First-principles data

monoclinic Sc$_{6}$GeTe$_{5}$ [C2/m]
functional: DFT-PBEsol
electronic density of states near the Fermi level (within about 0.4 eV): 0.556 states/eV per atom
VRH shear modulus G: 37.18 GPa
E$_{VRH}$: 94.55 GPa
max. Γ phonon freq. (computed cell): 258.7 cm⁻¹
Poisson's ratio ν$_{H}$ in the Hill approximation: 0.271
isotropic aggregate V$_{P}$: 4.564 km s⁻¹

tetragonal BSi$_{2}$P [I-42d]
functional: DFT-HSE06
lattice constant a: 4.952 Å
c: 9.840 Å
ρ: 2.697 g cm⁻³
average nearest-neighbor distance: 2.079 Å
mean bond length at the B site for 4-fold coordination: 2.010 Å

(010)-oriented orthorhombic Ba$_{2}$AuCu surface [Amm2], 9.1 Å thick film
functional: HSE03
work function: 2.69 eV

monoclinic Ba$_{3}$Ga$_{2}$Si$_{2}$ [C2/m], germanium atom occupying a silicon lattice site (GeSi), substituted fraction x = 1/10
functional: DFT-HSE06
remark: doubtful: it includes the strain energy of another functional's geometry
substitution energy: -0.42 eV

SrYNi2Ge4 [C2], Ba substituting for Sr, 1 in 4
functional: optPBE-vdW
electronic density of states near the Fermi level (within about 0.4 eV): 0.446 states/eV per atom

FeNiTe [P-3m1]
functional: HSE06+D3(BJ)
calculated electronic band gap: 0.00 eV

(100)-oriented tetragonal MnAu$_{2}$Ag surface [I-4m2], 6.0 Å thick film
functional: HSEsol
work function: 4.51 eV

monoclinic MoAs$_{2}$ (molybdenum diarsenide) [C2/m], (110) face, 6.1 Å thick film
functional: TASK
electronic density of states near the Fermi level (within about 0.2 eV): 0.640 states/eV per atom

(100)-oriented tetragonal TaGa$_{2}$Al surface [I4/mmm], 11.4 Å thick film
functional: DFT-r2SCAN
electronic density of states near the Fermi level (within about 0.2 eV): 0.364 states/eV per atom

monoclinic PbMn$_{2}$I$_{6}$ [C2/m], ultrathin sheet, number of layers: 2
functional: rVV10
EA: 4.44 eV

hexagonal Co$_{3}$Pd [P-6m2]
functional: DFT-r2SCAN
electronic density of states near the Fermi level (within about 0.4 eV): 0.759 states/eV per atom
DOS spin polarization near E$_{F}$: -66.22 %
largest on-site spin moment: 1.906 μ_B

Ti3Ru [Immm], (010) surface, 4.4 Å film
functional: DFT-PBEsol
specific surface energy: 2.16 J/m^2

NiSnBi, thin film exposing the (11-20) face, ~8 Å thick, indexed on the ordered crystal's axes, outermost Sn replaced by Sb
functional: DFT-PBEsol
average nearest-neighbor distance: 2.568 Å
z$_{max}$ − z$_{min}$ of the atomic positions: 6.615 Å
nearest-neighbour separation between a substitutional atom and the host film: 2.479 Å

monoclinic Y$_{4}$SbAsSe$_{2}$ [P2/m]
functional: DFT-r2SCAN
lattice constant a: 7.192 Å
unit cell dimension b: 4.168 Å
c: 7.256 Å

(10-10)-oriented trigonal YGa$_{3}$Al$_{2}$ surface [P-3m1], 11.7 Å thick film
functional: HSE12
remark: doubtful: it includes the strain energy of another functional's geometry
specific surface energy: 1.06 J/m^2

Ni$_{3}$P (trinickel phosphide), thin film exposing the (001) face, thickness of about 10 Å, with substitution of the outermost Ni by Co
functional: DFT-HSE06
electronic density of states near the Fermi level (within about 0.2 eV): 0.323 states/eV per atom
DOS spin polarization near E$_{F}$: 8.71 %
largest on-site spin moment: 1.756 μ_B